With r2SCAN, we obtain for monoclinic Sc4Y3LaO12 (Pm) an elastic constant C44 of 103 GPa, an elastic constant C55 of 84.5 GPa, an elastic constant C66 of 83.5 GPa, an elastic constant C15 of 8.4 GPa, an elastic constant C25 of -1.9 GPa and an elastic constant C35 of 2.2 GPa.
Calculations on trigonal CdMg4S5 (P3m1) with r2SCAN yield an elastic constant C11 of 88.5 GPa, an elastic constant C12 of 49.9 GPa, an elastic constant C13 of 43.0 GPa, an elastic constant C33 of 89.6 GPa, an elastic constant C44 of 18.4 GPa and an elastic constant C14 of -0.1 GPa.
Calculations on monoclinic Ti6Ba2O11N2 (Cm) with r2SCAN yield an elastic constant C46 of 9.9 GPa.
With r2SCAN, we obtain for cubic Cu3La3Sb4 (I-43d) an elastic constant C11 of 141 GPa, an elastic constant C12 of 40.4 GPa and an elastic constant C44 of 48.3 GPa.
With r2SCAN, we obtain for cubic Ga3Na4Ge3O12Cl (P-43n) an elastic constant C11 of 75.7 GPa, an elastic constant C12 of 46.9 GPa and an elastic constant C44 of 26.4 GPa.
With r²SCAN+rVV10 and r²SCAN, we obtain for orthorhombic CdAg2SiTe2Se2 (Fmm2) an elastic constant C11 of 70.7 GPa, an elastic constant C12 of 35.1 GPa, an elastic constant C13 of 44.6 GPa, an elastic constant C22 of 82.0 GPa, an elastic constant C23 of 46.5 GPa and an elastic constant C33 of 62.8 GPa.
With r2SCAN, we obtain for AgCuCdSiS4 (I-4) an elastic constant C11 of 97.9 GPa, an elastic constant C12 of 66.7 GPa, an elastic constant C13 of 61.6 GPa, an elastic constant C33 of 85.5 GPa, an elastic constant C44 of 29.8 GPa and an elastic constant C66 of 32.0 GPa.
With r2SCAN, we obtain for Na3MoO3N (Pmn21) an elastic constant C11 of 76.4 GPa, an elastic constant C12 of 43.7 GPa, an elastic constant C13 of 36.6 GPa, an elastic constant C22 of 75.3 GPa, an elastic constant C23 of 33.5 GPa and an elastic constant C33 of 47.6 GPa.